First-principles data

Task: estimate the HISS+SOC result for a 2D form of TlGeF₂Br (P2₁/m) (2 monolayers) (remark: doubtful: the cell may not be fully relaxed).
Answer: calculated band gap 3.66 eV

Q: What does HSE give for Zn₄PdPt₅(101) (P4/mmm) (slab thickness = 11.1 Å)?
A: The calculated band gap is 0.00 eV.